Simulation summary

## the reaction SiH4* + F* → SiH3* + HF* on Si-terminated PtSi(011) (axes b < a < c) precovered with 5.1 F per nm², 1.58 nm² cell
harmonic transition-state theory on r2SCAN+rVV10//rev-vdW-DF2 results
remark: the same calculation in rev-vdW-DF2 missed its lab check on clean surfaces' barriers; the barrier may be too high, as the path starts above the reactants' lowest state
log10 of the reverse rate coefficient in s⁻¹ per surface site at 300 °C, for unit coverages of the reacting species: -1.1

## shorted capacitor of wurtzite Al0.67Sc0.33N (0001) on Pt(111) and under Nb-ended NbN(111), 8 cation planes thick, ordered alloy with zigzag chains of the rarer cation, fcc Pt and rock-salt NbN strained to fit the film, abrupt single-domain model, at the bottom electrode
PBEsol with a finer k-mesh on r2SCAN+rVV10 geometries results
remark: the same calculation in r2SCAN+rVV10 missed its lab check; the top electrode is strained by up to 5.0%; a band edge is near the Fermi level in r2SCAN+rVV10, so carriers may spill into the film; includes any change in the interface's bonding
electron barrier change ΔΦn upon polarization switching (away from the electrode minus toward it): -0.61 eV

## a-InGaZnO4 with 6.9 surface OH sites per nm², band of the umbrella of CH3 bonded to C (mixed with the bend of CH bonded to two C and O; 2 modes per cell) at the reacting site after the step O-AlMe(OiPr)* + H2O → O-Al(OH)(OiPr)* + CH4 (earlier: AlMe2(OiPr) monomer binds at O-H and loses Me as CH4), 1.2 nm² surface cell
DFT-PBEsol results
remark: not checked against measurements; one small patch, and a learned potential made the glass; the product may have lower forms; rough, from few k-points
integrated IR absorption intensity per cell, summed over both in-plane polarisations: 54 km/mol

## AlNTi2 [P63/mmc], vacancy-mediated migration of Na, on the Al sublattice, in a pair with one Al vacancy
RPBE on r2SCAN geometries results
remark: not checked against measurements
vacancy–solute binding energy, positive for attraction: -0.02 eV

## MoOCl3(ads) → MoCl3(ads) + O(ads) on Mo(110) at an O precoverage of 10.7 nm⁻², supercell area of 1.12 nm²
r2SCAN+rVV10//rev-vdW-DF2 results
remark: the same calculation in rev-vdW-DF2 missed its lab check on clean surfaces' barriers; the layer rearranges into a higher form than its reference, and a lower one may exist; an adsorbed state may be short-lived; it may split as it lands; a ligand has nearly left the adsorbed molecule; the layer has a lower arrangement that the search missed; the barrier may be far too high, as the path may not begin at the reactant's lowest pose; only an estimate, as no saddle converged
forward activation barrier from the adsorbed reactant: 1.81 eV

## amorphous In-Ga-Zn-O (In:Ga:Zn = 1:2:1), Ga atom (neighbours O at 1.85, 1.87, 1.88, 2.08 and 2.14 Å; nearest metal In at 2.99 Å), melt-quench model no. 7, without defects
LAK ΔSCF on r2SCAN geometries results
remark: not checked against measurements; a learned potential made the glass
ΔBE(Ga 2p) relative to the Ga mean in the defect-free film: 0.09 eV

## tungsten silicide [I4/mmm], substitutional K impurity at the Si site (K_Si), Δμi ≤ 0 and vacancy E_f ≥ 0 as the only bounds on the rich limits, no limits from other compounds
RPBE on r2SCAN geometries results
remark: not checked against measurements; may not be converged with the cell's size
solution energy of K under W-rich conditions, relative to bulk K: 6.66 eV
solution energy of K under Si-rich conditions, relative to bulk K: 7.11 eV

## Al7BN8 [Cm], interstitial W atom (W_i), alloy with ordered site occupancies, growth conditions best suited to forming the defect, μ_W − μ_W(elemental) = 0 eV
r2SCAN with HSE06 band edges results
remark: a lower state may be missing; an unsure finite-size correction; not checked against measurements
defect formation energy of the +5 charge state for EF at the valence band edge: -2.98 eV
defect formation energy of the +3 charge state for EF at the valence band edge: -0.30 eV